Calculated properties

Compound, Case, Theory, Remark, "Binding energy of occupied level 11 (counted from the highest, with levels of like energy grouped) [eV]", "Binding energy of occupied level 12 (counted from the highest, with levels of like energy grouped) [eV]", "Binding energy of occupied level 13 (counted from the highest, with levels of like energy grouped) [eV]", "Binding energy of occupied level 14 (counted from the highest, with levels of like energy grouped) [eV]"
gaseous SiMe2(NH2)2, name: diaminodimethylsilane, G0W0@ωB97X-D3(BJ)//ωB97X-D3(BJ), not checked against measurements, 21.9, 22.5, 26.2, 26.7
gaseous SiCl2BrI, name: bromodichloroiodosilane, G0W0@ωB97X-D3(BJ)//ωB97X-D3(BJ), not checked against measurements, 21.9, 24.8, 25.7, 26.6